First-principles data

Task: estimate the PBEsol result for the (010) orthorhombic TaWSi4 surface in Cmmm (15.9 Å slab).
Answer: E_surf 2.48 J/m2

Task: estimate the PBEsol result for orthorhombic MgCdSTe in Pmm2.
Answer: hole conductivity effective mass (directional harmonic mean) 0.363 mₑ

Q: What does PBE give for the (10-11) trigonal SrAl2Si2 surface in P-3m1 (9.8 Å slab)?
A: The nearest-neighbor distance averaged over all atoms is 2.607 Å, the extent of the slab's atomic coordinates along the surface normal is 9.213 Å and the closest atom–atom distance is 2.396 Å.

Task: estimate the r2SCAN result for a neutral Cd_Ca center in monoclinic CaCdSi2O6 in C2/c (40-atom supercell, referenced to the pure elements).
Answer: formation enthalpy 4.57 eV

Q: What does PBE+D3(BJ) give for an Al_Zn center (site 1 of 3) in rhombohedral MgZn5O6 in R3 (1 in every 20 substituted) (remark: doubtful: it includes the strain energy of another functional's geometry)?
A: The substitution energy is -2.62 eV.

Task: estimate the PBE result for a (110) film of CuGaAl (about 8 Å thick).
Answer: work function φ 4.63 eV

Task: estimate the PBEsol result for a N_O center (site 1 of 6) in monoclinic Ba3Sr3P4O16 in C2/m (1 in every 16 substituted).
Answer: lattice constant a 14.02 Å, b-axis length 5.504 Å, c-axis length 9.571 Å, mean nearest-neighbor distance d_NN of the dopant site 1.626 Å and relative change in volume per atom 1.222 %

Q: What does SCAN give for a B_C center in diamond (carbon) (1 in every 54 substituted) (remark: doubtful: it includes the strain energy of another functional's geometry)?
A: The substitution energy is 1.21 eV.

Task: estimate the PBE result for a neutral V_In center in trigonal InAlPAs in P3m1 (36-site supercell).
Answer: calculated largest energy gap near the Fermi level 0.559 eV and calculated E_LUMO − E_HOMO 0.000 eV

Task: estimate the PET-OMAD-S (machine-learned potential) result for the (010) monoclinic PbBi surface in P2_1/m (4.5 Å slab) (remark: doubtful).
Answer: E_surf 0.29 J/m2

Q: What does PBE give for the (010) surface of Pt2GeSi in P21/m (7.3 Å film)?
A: The work function φ is 4.71 eV.

Q: What does r²SCAN+D3(BJ) give for a sheet of ZrSn3Se8 in P-3m1 (2 layers)?
A: The valence band maximum below the vacuum level is 6.37 eV.

Q: What does LDA give for a C_N center (site 2 of 2) in β-trisilicon tetranitride (1 in every 16 substituted) (remark: doubtful: it includes the strain energy of another functional's geometry)?
A: The substitution energy is 4.62 eV.

Task: estimate the PBE+D3(BJ) result for Pb substituting for Ga in GaIn2P2As in P3m1 (1 in 4).
Answer: substitution energy 1.51 eV

Task: estimate the MACE-MPA-0+D3(BJ) (machine-learned potential) result for a sheet of HfPt2Se6 in C2/m (1 layer).
Answer: cleavage energy 0.58 J/m2

Q: What does PBEsol give for monoclinic Sc2ZnSiO6 in P2_1/c?
A: The calculated largest energy gap near the Fermi level is 4.264 eV and the calculated E_LUMO − E_HOMO is 4.264 eV.

Q: What does LDA give for a neutral Cu_i center in trigonal Sn5Si in P-3m1 (36-site supercell) (remark: doubtful)?
A: The total magnetic moment per cell is 0.000 μB and the largest atomic spin magnetic moment is 0.000 μB.

Q: What does PBE give for the (0001) rhombohedral InCu3O2 surface in R-3m (6.5 Å slab)?
A: The valence band maximum below the vacuum level is 4.66 eV.

Task: estimate the PBEsol result for the (100) monoclinic AgAl5 surface in C2/m (7.1 Å slab).
Answer: work function φ 4.10 eV

Task: estimate the HSEsol result for In4AsSb2P in Pm.
Answer: calculated E_LUMO − E_HOMO 0.085 eV

Task: estimate the PBE result for orthorhombic TiNbO4 in Cmmm.
Answer: DOS within ~0.2 eV of E_F 0.607 states/eV per atom

Task: estimate the PBEsol result for Sb substituting for Si (site 3 of 4) in GeSi4 in R-3m (1 in 32).
Answer: lattice constant a 3.893 Å, c-axis length 47.44 Å, average nearest-neighbor distance at the 4-coordinate dopant site 2.568 Å and relative change in volume per atom 1.169 %

Q: What does rSCAN give for a slab model of the (0001) surface of elemental bismuth (Bi) (thickness t ≈ 8 Å) (remark: doubtful)?
A: The work function φ is 4.34 eV.

Q: What does PET-MAD-S 1.6 (machine-learned potential) give for the (100) surface of ZrTiGe2Si2 in C2 (4.4 Å film)?
A: The E_surf is 1.22 J/m2.

Q: What does r2SCAN give for the (010) monoclinic Ag2Ni3Sn2 surface in Cm (10.0 Å slab)?
A: The nearest-neighbor distance averaged over all atoms is 2.509 Å, the extent of the slab's atomic coordinates along the surface normal is 8.390 Å and the closest atom–atom distance is 2.386 Å.

Q: What does HSE06@PBE give for the (11-20) rhombohedral MgZnO2 surface in R-3m (9.0 Å slab)?
A: The CBM depth below vacuum is 3.33 eV.

Task: estimate the r²SCAN+rVV10 result for a neutral V_Se center (site 3 of 4) in trigonal Sn3PtSe8 in P-3m1 (36-site supercell) (remark: doubtful).
Answer: total magnetic moment per cell 0.228 μB and largest atomic spin magnetic moment 0.019 μB

Task: estimate the PBE result for the (10-11) surface of Li2HfN2 in P-3m1 (7.5 Å film).
Answer: E_surf 1.98 J/m2

Task: estimate the HSE06 result for the (110) orthorhombic CuSi2N3 surface in Cmc2_1 (14.2 Å slab).
Answer: calculated direct gap E_g,dir 3.510 eV

Task: estimate the optB88-vdW result for a two-dimensional structure of monoclinic MoReS4 in C2/m (thickness 1 layer).
Answer: work function φ 4.70 eV

Task: estimate the PBEsol result for the (001) surface of MnAu2 in I4/mmm (8.7 Å film).
Answer: net spin moment 1.46 μB per atom

Task: estimate the PBEsol result for a neutral C vacancy (site 1 of 3) in Si6C5Ge in Pmm2 (48-atom cell).
Answer: DOS within ~0.4 eV of E_F 0.122 states/eV per atom